Simulation summary

Within r2SCAN on r2SCAN+rVV10 geometries, a C atom (in C8H25HfN4; bonded to 3 H and N; one of 8 alike) of reacted Hf(NMe2)4 (turned into C8H25HfN4 (with H from the slab, on N and O)) on aminated monoclinic HfO2(001), with 3.8 bridging NH2 and 3.8 bridging OH per nm² (coverage 0.95 per nm²) (remark: the surface is metastable, as it has a lower form; other products may be lower) is found to have a net Bader charge of the carbon atom in the ground state of 0.37 e, a Bader charge of C with the core hole (hole charge included) of -0.77 e, a screening electrons gained by the adsorbate with the core hole (Bader count, which overstates charge transfer) of 0.13 and a CLS_max − CLS_min for C 1s over like atoms (initial state) of 0.62 eV.
A C atom (in C4O4W; bonded to O and W, and to 2 Co of the surface) of the adsorbed product of the step W(CO)5* → W(CO)4* + CO* (earlier: W(CO)6 dissociates at its bond to CO) on bare Co(0001) (coverage 1.19 per nm²) was studied in r2SCAN on r2SCAN+rVV10 geometries (remark: the product may have lower forms), where its net Bader charge of the carbon atom in the ground state equals 0.47 e, its Bader charge of C with the core hole (hole charge included) equals -0.24 e and its screening electrons gained by the adsorbate with the core hole (Bader count, which overstates charge transfer) equals 1.08.
P on the C site adjacent to Ti on the Si site in 4H-silicon carbide (4H polytype, charge +1, on the C site with 4 Si at 1.89 Å and the Si site with 4 C at 1.88 to 1.89 Å, atom: C with 3 Si at 1.85 to 1.88 Å and 1 Ti at 1.98 Å, 2.0 Å from the defect) was studied in r²SCAN, where its net Bader charge on C in the ground state equals -2.47 e and its change in C Bader charge relative to the perfect crystal equals 0.26 e.
A C atom (in a molecule with no bond to the surface; bonded to 3 H and Si; one of 3 alike) of intact adsorbed SiMe3(NEt2) on hydroxylated (0001) surface of α-Al2O3 with a bridging OH density of 15.3 nm⁻² (0.73 nm⁻² coverage) was studied in r2SCAN on r2SCAN+rVV10 geometries, where its net Bader charge of the carbon atom in the ground state equals -0.66 e, its Bader charge of C with the core hole (hole charge included) equals -1.38 e, its screening electrons gained by the adsorbate with the core hole (Bader count, which overstates charge transfer) equals 0.06 and its CLS_max − CLS_min for C 1s over like atoms (initial state) equals 0.24 eV.
A C atom (in C3H9Si; bonded to 3 H and Si; C-Si 1.85 Å; one of 2 alike) of reacted SiMe3Cl (split into C3H9Si (on O) and Cl (on Sn)) on bare (110) surface of rutile SnO2 (0.78 nm⁻² coverage) was studied in r2SCAN on r2SCAN+rVV10 geometries (remark: other products may be lower), where its net Bader charge of the carbon atom in the ground state equals -0.83 e, its Bader charge of C with the core hole (hole charge included) equals -1.45 e and its screening electrons gained by the adsorbate with the core hole (Bader count, which overstates charge transfer) equals 0.13.